Crystal, Symmetry, Case, Functional, Remark, Energy difference ΔE with respect to the unstrained lattice [meV per atom]
SnGe2Te3, Cm, -3% biaxial strain in the (100) plane, PBE, doubtful, 17.50